1. interface between Nb (110) and TaN-terminated Ta<sub>2</sub>N (−12−11): r²SCAN+rVV10 interfacial work of separation 4.19 J/m2, work of adhesion W<sub>ad</sub> (at most 2γ_metal) 4.19 J/m2, equilibrium wetting angle θ<sub>eq</sub> 46.4 °, metal–substrate distance 2.17 Å
2. cubic Au (100) on tetragonal LaOCl (001), coincidence cell 2: r²SCAN+rVV10 (remark: this method failed a lab check: work of separation) interfacial work of separation 0.430 J/m2
3. P-3m1 PtS2(0001) on Fd-3m ZnGa2O4(111): r²SCAN+rVV10 with HSE06 band edges VBO (PtS<sub>2</sub> relative to ZnGa<sub>2</sub>O<sub>4</sub>) 0.321 eV, CBO (PtS<sub>2</sub> relative to ZnGa<sub>2</sub>O<sub>4</sub>) -2.90 eV
4. Ba<sub>0.6</sub>Si<sub>0.4</sub>O<sub>1.02</sub>N<sub>0.25</sub>/4H-SiC insulator-semiconductor interface: r²SCAN with hybrid band edges (remark: a learned potential made the glass) hole tunneling barrier 0.525 eV
5. monoclinic Ga<sub>2</sub>O<sub>3</sub> (100) on tetragonal AuBr (001): r²SCAN+rVV10 interfacial work of separation 0.265 J/m2, minimum interfacial distance 3.19 Å, interface dipole Δ 0.277 eV
6. HfSe<sub>2</sub>/HfS<sub>2</sub> bilayer: HSE06 with r²SCAN's spin-orbit shift computed band gap of HfS<sub>2</sub> 2.01 eV, computed band gap of HfSe<sub>2</sub> 1.13 eV